First-principles data

Q: What does RPBE give for diffusion of the interstitial N along the coincidence interface of NiAl(110) with Ta-terminated WC-type TaN(0001) (lattices matched 13:20 by surface cells, in-plane rotation 16.1°, TaN lattice strained to fit by 1.5% and -0.6%) (remark: the same calculation in r2SCAN missed its lab check; an idealized interface)?
A: The migration barrier along [001] is 1.73 eV, the migration barrier along [1$\bar{1}$0] is 1.73 eV, the migration barrier along the easiest direction, referenced to bulk is 1.33 eV and the migration barrier in the easiest direction minus the bulk's, plus the segregation energy is -1.30 eV.

Task: estimate the PBEsol on HSE06 geometries result for Be on Ga's site next to Be on Ga's site in β-Ga2O3 (C2/m) (charge -1, spin 1/2, on the Ga site with 4 O at a mean 1.84 Å and the Ga site with 4 O at a mean 1.84 Å, about Cs symmetry, nucleus: Ga with 6 O at 1.92 to 2.21 Å, 4.41 Å from the atom with the most spin, mean of 2 alike) (remark: the isotropic part lacks core polarization).
Answer: Fermi contact term for ⁶⁹Ga -5.25 MHz and b(⁶⁹Ga) (axial hf term, A∥ = a + 2b) 0.65 MHz

Q: What does HSE06 on r²SCAN geometries give for Ca-substituted InAs (F-43m, 3.12% Ca occupancy on the In site, 5.6×10²⁰ cm⁻³) (ordered doping with neutral centers, lattice parameters constrained to undoped r2SCAN+rVV10 values, excluding spin-orbit coupling) (remark: not checked against measurements)?
A: The free-hole-to-acceptor ratio p/N$_{A}$ is 1 and the theoretical undoped band-gap energy E$_{g0}$ is 0.381 eV.

Q: What does r2SCAN meta-GGA give for wurtzite AlN with B on 4.17% of the cation sites and Gd on 4.17% of the cation sites (stress-free, one quasi-random Al44B2Gd2N48 cell, uniform polarization reversal through the layered hexagonal structure)?
A: The P$_{s}$ along c (ΔP/2) is 134.0 μC/cm².

Task: estimate the r²SCAN+rVV10//rev-vdW-DF2 result for SiH3Br adsorbed on Mo/Si-terminated tetragonal MoSi2(110) (remark: the same calculation in rev-vdW-DF2 missed its lab check on binding energies).
Answer: Gibbs free energy change on adsorption (harmonic) at 200 °C and 10 Pa -0.58 eV, Gibbs free energy change on adsorption (harmonic) at 300 °C and 10 Pa -0.33 eV and Gibbs free energy change on adsorption (harmonic) at 400 °C and 10 Pa -0.09 eV

Task: estimate the ωB97M-V/SMD//B3LYP-D4 result for the aqueous oxidation of the In-Sb bond of InCl2(H2O)-SbH2 (a cluster model of InSb) by Br2 (3 further explicit waters, etchant at 1 mol/L, multistep oxidation) (remark: this method missed its lab check; the vibrations don't confirm a saddle; includes the metal's uptake of water; the metal may hold too few waters).
Answer: relative electronic energy of TS2 (In-Sb scission, separated reactants as zero) -248.3 kJ mol⁻¹

Q: What does rev-vdW-DF2//r²SCAN+rVV10 give for the etch step *WF5 + *F → WF6(g) (the W is an adatom, and takes F from the terrace) on W(110) bearing 3.5 terrace F per nm² (A = 1.13 nm² per surface cell) (remark: not checked against measurements)?
A: The ΔE$_{rxn}$ (to separated products) is 3.10 eV, the ΔE$_{rxn}$ with the product adsorbed in its lowest-energy form found is 1.37 eV and the desorption energy of the gas-phase product from its most stable adsorbed configuration found is 1.74 eV.

Q: What does r2SCAN meta-GGA give for the C-N interstitial pair in cubic RuAl (Pm$\bar{3}$m, No. 221) (CsCl type structure, 108-site supercell, 3.61 Å apart, sharing 1 host neighbour, C beside 2 Al and 4 Ru, N beside 2 Al and 4 Ru)?
A: The change in relaxation volume upon pair formation is 0.0 Å³, the largest displacement among the host lattice atoms is 0.44 Å, the q$_{Bader}$(C) is -1.53 e, the closest C-Al contact is 1.93 Å, the q$_{Bader}$(N) is -1.70 e and the closest N-Al contact is 1.82 Å.